DFT results

TaMo (I4$_{1}$/amd, #141) by PET-OMat-S (machine-learned potential) -> energy relative to the Cmmm ordering 3.963 meV/atom